Computed values

Crystal, System, Theory, Result
reactant adduct of the vapor-phase abstraction step Al(CH3)2Cl + H → Al(CH3)2 + HCl, doublet, ωB97X-D3(BJ), "ΔS(298 K, 1 bar) relative to separated reactants -81.0 J/(mol K); length of the extra aluminum-hydrogen bond connecting the two reaction partners 1.59 angstrom; Al-H MBO (additional reactant–reactant bond) 0.94; net charge of the first reactant fragment from Hirshfeld population analysis 0.17 e; net spin population (α − β) on the first reactant moiety 0.97"
"reaction intermediate of RhCl(PF3)2 + AlI3 → RhI(PF3)2 + AlClI2 (ligand exchange, gas phase)", "singlet, with both the old and the new bonds", ωB97X-D3(BJ), "ΔS(298 K, 1 bar) relative to separated reactants -187.7 J/(mol K); length of the extra rhodium-aluminum bond connecting the two reaction partners 2.86 angstrom; Rh-Al MBO (additional reactant–reactant bond) 0.13; length of the extra rhodium-iodine bond connecting the two reaction partners 3.18 angstrom; Rh-I MBO (additional reactant–reactant bond) 0.23; net charge of the first reactant fragment from Hirshfeld population analysis 0.06 e"
post-reaction complex for the gas-phase ligand metathesis Nb(CH3)3Cl2 + Al(CH3)3 → Nb(CH3)4Cl + Al(CH3)2Cl, singlet, ωB97X-D3(BJ), "ΔS(298 K, 1 bar) relative to separated reactants -195.4 J/(mol K); length of the extra chlorine-aluminum bond connecting the two reaction partners 2.27 angstrom; Cl-Al MBO (additional reactant–reactant bond) 0.63; net charge of the first reactant fragment from Hirshfeld population analysis 0.11 e"
reactant adduct in the vapor-phase ligand-exchange step RuCl2(CO)3 + BH3 → RuHCl(CO)3 + BH2Cl, singlet, ωB97X-D3(BJ), "ΔS(298 K, 1 bar) relative to separated reactants -143.7 J/(mol K); length of the extra ruthenium-boron bond connecting the two reaction partners 2.31 angstrom; Ru-B MBO (additional reactant–reactant bond) 0.41; net charge of the first reactant fragment from Hirshfeld population analysis 0.02 e"
post-reaction complex for the gas-phase ligand metathesis TiI4 + Zn(C2H5)2 → Ti(C2H5)I3 + Zn(C2H5)I, singlet, ωB97X-D3(BJ), "ΔS(298 K, 1 bar) relative to separated reactants -178.1 J/(mol K); length of the extra titanium-carbon bond connecting the two reaction partners 2.48 angstrom; Ti-C MBO (additional reactant–reactant bond) 0.29; length of the extra titanium-hydrogen bond connecting the two reaction partners 2.10 angstrom; Ti-H MBO (additional reactant–reactant bond) 0.20; I–Zn bond length for the shorter additional bond between the two reactants 2.68 angstrom"
reactant adduct in the vapor-phase ligand-exchange step WCl5 + SiH(CH3)3 → WHCl4 + SiCl(CH3)3, doublet, ωB97X-D3(BJ), "ΔS(298 K, 1 bar) relative to separated reactants -152.0 J/(mol K); net charge of the first reactant fragment from Hirshfeld population analysis -0.17 e; net spin population (α − β) on the first reactant moiety 1.00"
intermediate of the gas-phase oxidative addition Ru(chd)(CO)2 + H2 → RuH2(chd)(CO)2, "singlet, with both the old and the new bonds; chd: 1,3-cyclohexadiene", ωB97X-D3(BJ), "ΔS(298 K, 1 bar) relative to separated reactants -122.6 J/(mol K); net charge of the first reactant fragment from Hirshfeld population analysis -0.01 e"
the reactant complex of the gas-phase protolysis AlF3 + HN(CH3)2 → Al(N(CH3)2)F2 + HF, singlet, ωB97X-D3(BJ), "ΔS(298 K, 1 bar) relative to separated reactants -159.9 J/(mol K); net charge of the first reactant fragment from Hirshfeld population analysis -0.39 e"
pre-reaction complex of the gas-phase insertion SiH3N(CH3)2 + SiF2 → CH3N(CH3)SiH2SiHF2, singlet, ωB97X-D3(BJ), "ΔS(298 K, 1 bar) relative to separated reactants -178.3 J/(mol K); length of the extra nitrogen-silicon bond connecting the two reaction partners 2.07 angstrom; N-Si MBO (additional reactant–reactant bond) 0.51; net charge of the first reactant fragment from Hirshfeld population analysis 0.28 e"
prereaction complex for gas-phase formation of Mo(SiH2Cl)Cl(CO)5 from Mo(CO)5 and SiH2Cl2 by oxidative addition (OA), singlet, ωB97X-D3(BJ), "ΔS(298 K, 1 bar) relative to separated reactants -165.5 J/(mol K); length of the extra molybdenum-hydrogen bond connecting the two reaction partners 1.77 angstrom; Mo-H MBO (additional reactant–reactant bond) 0.44; net charge of the first reactant fragment from Hirshfeld population analysis 0.16 e"
"reaction intermediate of MoO2Br2 + AlI3 → MoO2BrI + AlBrI2 (ligand exchange, gas phase)", "singlet, with both the old and the new bonds", ωB97X-D3(BJ), "ΔS(298 K, 1 bar) relative to separated reactants -169.4 J/(mol K); net charge of the first reactant fragment from Hirshfeld population analysis 0.00 e"
the reactant complex of the gas-phase ligand exchange RhCl(PF3)2 + SiH2Cl2 → RhH(PF3)2 + SiHCl3, singlet, ωB97X-D3(BJ), "ΔS(298 K, 1 bar) relative to separated reactants -176.2 J/(mol K); length of the extra rhodium-silicon bond connecting the two reaction partners 2.31 angstrom; Rh-Si MBO (additional reactant–reactant bond) 0.84; net charge of the first reactant fragment from Hirshfeld population analysis 0.09 e"
reactant complex of the gas-phase ligand exchange Al(CH3CH(CH3)O)(CH3)2 + Zn(C2H5)2 → Al(C2H5)(CH3)2 + Zn(CH3CH(CH3)O)(C2H5), singlet, ωB97X-D3(BJ), "ΔS(298 K, 1 bar) relative to separated reactants -211.3 J/(mol K); length of the extra aluminum-carbon bond connecting the two reaction partners 2.68 angstrom; Al-C MBO (additional reactant–reactant bond) 0.19; net charge of the first reactant fragment from Hirshfeld population analysis 0.03 e"
the reactant complex of the gas-phase protolysis TiBr4 + H2O2 → Ti(OOH)Br3 + HBr, singlet, ωB97X-D3(BJ), "ΔS(298 K, 1 bar) relative to separated reactants -143.6 J/(mol K); net charge of the first reactant fragment from Hirshfeld population analysis -0.13 e"
the reactant complex of the gas-phase reaction Al(CH3CH(CH3)O)(CH3)2 + SiF(OSiH3)3 → Al(CH3)2F + Si(OSiH3)3(OCH(CH3)2), singlet; second reactant: a molecular model of a fluoride; surface modeled: silica, ωB97X-D3(BJ), "ΔS(298 K, 1 bar) relative to separated reactants -248.1 J/(mol K); length of the extra aluminum-oxygen bond connecting the two reaction partners 1.83 angstrom; Al-O MBO (additional reactant–reactant bond) 0.67; net charge of the first reactant fragment from Hirshfeld population analysis 0.15 e"
post-reaction complex for the gas-phase ligand metathesis IrCl(CO)3 + AlH3 → IrH(CO)3 + AlH2Cl, singlet, ωB97X-D3(BJ), "ΔS(298 K, 1 bar) relative to separated reactants -143.6 J/(mol K); length of the extra iridium-aluminum bond connecting the two reaction partners 2.49 angstrom; Ir-Al MBO (additional reactant–reactant bond) 0.44; length of the extra iridium-hydrogen bond connecting the two reaction partners 1.74 angstrom; Ir-H MBO (additional reactant–reactant bond) 0.35; net charge of the first reactant fragment from Hirshfeld population analysis -0.13 e"